First-principles data

Formula  Space group  System  Functional  Remark  Result
protolytic elimination of CH<sub>4</sub> from Sn(CH<sub>3</sub>)<sub>2</sub>(NH<sub>2</sub>)<sub>2</sub> + NH<sub>3</sub> to form Sn(CH<sub>3</sub>)(NH<sub>2</sub>)<sub>3</sub> in the gas phase  -  -  ωB97M-V//ωB97X-D3(BJ)  -  Eckart κ(T) for the highest transition state at T = 100 °C 5.1; Eckart κ(T) for the highest transition state at T = 200 °C 2.4; Eckart κ(T) for the highest transition state at T = 300 °C 1.8; Eckart κ(T) for the highest transition state at T = 400 °C 1.5
excess Ni atom in non-crystalline HfAl<sub>2</sub>O<sub>5</sub>  -  average of the lowest-energy sites of the cells  r²SCAN+rVV10 on r²SCAN geometries  not checked against measurements; a learned potential made the glass  (+2/+3) CTL above the VBM 0.38 eV; (+1/+2) CTL above the VBM 2.53 eV; (0/+1) CTL above the VBM 3.14 eV; (-1/0) CTL above the VBM 3.78 eV
clean (111) surface of Cu<sub>2</sub>O  -  surface O atom (bonded to Cu, and to C and Ga of the adsorbate; 0.8 Å above the adsorbate-free surface's top heavy atom) beside reacted GaEt3 (split into C4H10Ga (on O) and C2H5CuO (with CuO from the slab, with no bond to the surface)), at a coverage of 0.81/nm²  r²SCAN on r²SCAN+rVV10 geometries  another termination may be more stable; the surface is metastable, as it has a lower form; includes a rearrangement of the slab; other products may be lower  ground-state partial charge on O from Bader analysis -1.20 e; Bader charge of O with the core hole (hole charge included) -0.74 e
β-phase Si<sub>3</sub>N<sub>4</sub> (0001) surface functionalized with NH<sub>2</sub> at 6.0 groups/nm² and NH at 6.0 groups/nm²  -  etch step (*N)2(*NH)Si(OCH3) + HCl(g) → (*N)2(*NH)SiCl + CH3OH(g) (HCl replacing OCH3), 1.50 nm² surface cell  r²SCAN+rVV10  -  zero-point energy correction to the reaction energy from separated reactants to separated products 0.08 eV
third transition state for Si–O bond cleavage in Si(OH)<sub>3</sub>-OSi(OH)<sub>2</sub>F (SiO<sub>2</sub> cluster model) by HF in water  -  3 further explicit waters, etchant at 1 mol/L, associative path; at this point: Si-O breaks  ωB97M-V/SMD//B3LYP-D4  -  Wiberg bond index of the Si–O bond to the leaving group 0.21; IAO charge on the central Si atom 1.96 e; q<sub>IAO</sub>(leaving O) -0.89 e
2H-AlN  -  Co<sub>Al</sub>, charge +1, spin 5/2, about C3v symmetry, nucleus: Al with 4 N at 1.88 to 1.94 Å, 3.1 Å from the atom with the most spin, mean of 3 alike  HSE06 hybrid DFT  the isotropic part lacks core polarization  a<sub>iso</sub>(²⁷Al) 1.16 MHz; ²⁷Al dipolar hyperfine coupling b (A<sub>∥</sub> = a<sub>iso</sub> + 2b) 0.88 MHz
HfO<sub>2</sub>:N in the monoclinic P21/c phase, N on 3.12% of the anion sublattice, compensating V_O on 1.56% of sites  -  in its most stable orientation for a coherent match to the (001) plane of the polar polymorph under 0% biaxial strain, Hf<sub>32</sub>O<sub>61</sub>N<sub>2</sub> supercell  r2SCAN meta-GGA  not checked against measurements  relative energy (polar Pca2_1 film = 0) -60.3 meV per formula unit
amorphous Ga-Zn oxide (Ga:Zn = 5:1)  -  O atom (bonded to 3 Ga; 2.75 Å from the defect) at an O vacancy (charge +2; the missing O was bonded to 3 Ga; nearest metals Ga at 1.6 Å, Ga at 2.2 Å, Ga at 2.6 Å, Ga at 3.3 Å and Ga at 3.4 Å)  r2SCAN meta-GGA  such values missed their lab check; a learned potential made the glass; includes a lasting rearrangement of the glass  C_Q (e²qQ/h) of ¹⁷O 4.58 MHz; EFG asymmetry parameter η 0.38
freestanding Hf<sub>0.5</sub>Zr<sub>0.5</sub>O<sub>2</sub> membrane with (001) faces and 6 cation layers, derived from the monoclinic P21/c polymorph  -  Hf and Zr on alternating planes, 2×1 lateral cell, bare faces, 2 Gd_Hf + 1 V_O in each 53 Å² cell, dopants at the film centre  r²SCAN+rVV10  not checked against measurements  solution energy relative to bixbyite Gd<sub>2</sub>O<sub>3</sub> and monoclinic HfO<sub>2</sub> 0.467 eV per Gd
amorphous indium-gallium oxide (1:1 In:Ga)  -  O atom (bonded to 1 In and 2 Ga; 2.87 Å from the defect) at an O vacancy holding one H (charge -1; as H on metal; the missing O was bonded to 2 In and 1 Ga; nearest metals Ga at 1.9 Å, In at 2.3 Å, In at 2.5 Å, In at 3.6 Å and Ga at 3.7 Å)  r2SCAN meta-GGA  such values missed their lab check; a learned potential made the glass; it may ionize in a larger cell; metals trap two of the electrons, and in HSE06 such forms are almost never as stable as charge +1  C_Q (e²qQ/h) of ¹⁷O 6.01 MHz; EFG asymmetry parameter η 0.24
bond scission in SiH<sub>3</sub>Cl* yielding SiH<sub>3</sub>* + Cl* on Si-terminated NiSi<sub>2</sub>(111) after adsorption of an additional 15.6 Si atoms nm⁻²  -  surface cell area 1.15 nm²  harmonic transition-state theory on optB88-vdW//rev-vdW-DF2  the same calculation in rev-vdW-DF2 missed its lab check on clean surfaces' barriers  log10(k<sub>f</sub>/s⁻¹) at 200 °C 4.3; log10(k<sub>f</sub>/s⁻¹) at 300 °C 5.7; log10(k<sub>f</sub>/s⁻¹) at 400 °C 6.6; log10 of the reactive uptake coefficient per gas-surface collision at T = 300 °C -6.4
IrO<sub>2</sub>  P4<sub>2</sub>/mnm, #136  boron trapped by the iridium vacancy, B in 3-fold O coordination  r2SCAN meta-GGA  -  B vibrational energy ħω (lowest of three modes, frozen host lattice) 69 meV; B vibrational energy ħω (middle of three modes, frozen host lattice) 114 meV; vibrational quantum hν of B in a rigid host (stiffest of three modes) 121 meV